Computed values

[r²SCAN] LaTiB4 [P6/mmm]: B 2p electron count per atom (filled states) = 2.5, occupied B 2p band center relative to the Fermi level = -3.89 eV